First-principles data

Q: What does DD-PBE0 on HSE06 geometries give for a silicon vacancy in sinoite (Si₂N₂O) (charge -1, spin 1/2, about C1 symmetry, nucleus: Si with 2 O at 1.66 to 1.81 Å and 3 N at 1.81 to 2.01 Å, part of the defect, 3.55 Å from the atom with the most spin) (remark: this charge is never the stable one)?
A: The ∫(ρ↑ − ρ↓) dV over the atom's Voronoi cell is 0.000 electrons.

Q: What does DD-PBE0 give for interstitial O in amorphous Ga-Zn oxide (Ga:Zn = 1:2) (at a site where it rests at charge 0 as a peroxide ion, with O bonded to Zn at 1.97 Å, Zn at 2.04 Å, Zn at 2.20 Å, and O bonded to Zn at 2.01 Å, Ga at 2.20 Å, Zn at 2.50 Å) (remark: a learned potential made the glass; not checked against measurements, and a related check on crystals missed; a single hole may be bound too weakly; one site in one model; includes a lasting rearrangement of the glass)?
A: The effective U of the defect is -0.52 eV.